DFT results

interstitial N at a Σ11 (113)[1-10] symmetric tilt grain boundary in C1-structured NiSi2, one solute atom per 0.72 nm² by r2SCAN meta-GGA (remark: not checked against measurements) => segregation energy at the most stable site, relative to an interstitial site in bulk NiSi2 (negative = favourable) -1.74 eV